{"formula": "Ta₃Nb₈ (001) surface", "sg": "C2/m, no. 12", "case": "t_film = 12.4 Å", "xc": "r²SCAN", "E_surf [J/m²]": 2.66}
{"formula": "La₂ZnPtO₆ (010) surface", "sg": "P2₁/c, no. 14", "case": "t_film = 11.4 Å", "xc": "r²SCAN+D3(BJ)", "E_surf [J/m²]": 1.73}
{"formula": "Sc2AgGa", "sg": "P4/mmm", "case": "(110) surface, 9.3 Å film", "xc": "PBEsol", "E_surf [J/m²]": 1.34}
{"formula": "RhPdO2", "sg": "R-3m", "case": "(10-10) surface, 4.4 Å film", "xc": "PBEsol", "E_surf [J/m²]": 1.18}
{"formula": "Cs2ThI6", "sg": "P-3m1", "case": "(0001) surface, 20.5 Å film", "xc": "MACE-MPA-0 (machine-learned potential)", "E_surf [J/m²]": 0.03}
{"formula": "Rb₂ZrCl₄Br₂ (010) surface", "sg": "C2/m, no. 12", "case": "t_film = 10.9 Å", "xc": "r²SCAN+SOC", "E_surf [J/m²]": 0.10}
{"formula": "fluorite-type BaF₂ (110) surface", "case": "t_film = 10.9 Å", "xc": "HSE06", "E_surf [J/m²]": 0.44, "measured": "BaF2 (Fm-3m): surface energy 0.28 J/m² (experimental)"}
{"formula": "IrGe₄ (001) surface", "sg": "Ccce, no. 68", "case": "t_film = 8.5 Å", "xc": "PET-MAD-S 1.6 (machine-learned potential)", "E_surf [J/m²]": 1.15}
{"formula": "BaSc₂As₂ (101) surface", "sg": "I4/mmm, no. 139", "case": "t_film = 12.5 Å", "xc": "SCAN+rVV10", "remark": "doubtful: it includes the strain energy of another functional's geometry", "E_surf [J/m²]": 1.00}
{"formula": "Pb₂SnS₃ (010) surface", "sg": "Imm2, no. 44", "case": "t_film = 8.8 Å", "xc": "sX-LDA", "remark": "doubtful: it includes the strain energy of another functional's geometry", "E_surf [J/m²]": 0.33}
{"formula": "FrPbBi (100) surface", "sg": "Imm2, no. 44", "case": "t_film = 10.3 Å", "xc": "PET-MAD-S 1.6 (machine-learned potential)", "E_surf [J/m²]": 0.17}
{"formula": "LiMgCl₂Br (010) surface", "sg": "P2₁/m, no. 11", "case": "t_film = 5.6 Å", "xc": "PET-OMat-S+D3(BJ) (machine-learned potential)", "E_surf [J/m²]": 0.43}
{"formula": "ScZrTe (100) surface", "sg": "P4/nmm, no. 129", "case": "t_film = 12.2 Å", "xc": "r²SCAN+SOC", "remark": "doubtful: it includes the strain energy of another functional's geometry", "E_surf [J/m²]": 1.09}
{"formula": "V₃Ni₂ (101) surface", "sg": "I4/mmm, no. 139", "case": "t_film = 9.9 Å", "xc": "vdW-DF", "remark": "doubtful: it includes the strain energy of another functional's geometry", "E_surf [J/m²]": 2.72}
{"formula": "W₂Mo₅ (101) surface", "sg": "I4/mmm, no. 139", "case": "t_film = 9.3 Å", "xc": "PET-MAD-S 1.6 (machine-learned potential)", "E_surf [J/m²]": 3.57}
{"formula": "In2Al2N3P", "sg": "P3m1", "case": "(11-20) surface, 6.8 Å film", "xc": "SevenNet-l3i5 (machine-learned potential)", "E_surf [J/m²]": 0.53}
{"formula": "HfMo2N3", "sg": "P6322", "case": "(10-10) surface, 8.7 Å film", "xc": "WC", "remark": "doubtful: it includes the strain energy of another functional's geometry", "E_surf [J/m²]": 2.70}
{"formula": "CuZn₂Al (100) surface", "sg": "Pmmn, no. 59", "case": "t_film = 6.4 Å", "xc": "r²SCAN", "E_surf [J/m²]": 0.85}
{"formula": "Ti₅Ru₆Sb (001) surface", "sg": "Immm, no. 71", "case": "t_film = 13.0 Å", "xc": "HSE06", "remark": "doubtful: it includes the strain energy of another functional's geometry", "E_surf [J/m²]": 3.08}
{"formula": "Ba₂FeBiO₆ (110) surface", "sg": "Fm-3m, no. 225", "case": "t_film = 11.7 Å", "xc": "r²SCAN+rVV10", "remark": "not the ground state; doubtful: it includes the strain energy of another functional's geometry", "E_surf [J/m²]": 1.02}
{"formula": "CaGa₂Al₂ (100) surface", "sg": "P4/nmm, no. 129", "case": "t_film = 6.4 Å", "xc": "PBEsol", "E_surf [J/m²]": 0.89}
{"formula": "KLiMnCl₆ (11-20) surface", "sg": "P312, no. 149", "case": "t_film = 9.3 Å", "xc": "PET-OMat-S (machine-learned potential)", "E_surf [J/m²]": 0.21}
{"formula": "Sc₂CuS (001) surface", "sg": "Cmcm, no. 63", "case": "t_film = 11.2 Å", "xc": "r²SCAN", "E_surf [J/m²]": 1.36}
{"formula": "BiGaO3", "sg": "Pnma", "case": "(001) surface, 10.8 Å film", "xc": "HSE06", "remark": "doubtful: the cells may differ in a second way, such as a distortion that only some of them made, so their differences needn't come from the stated change", "E_surf [J/m²]": 0.31}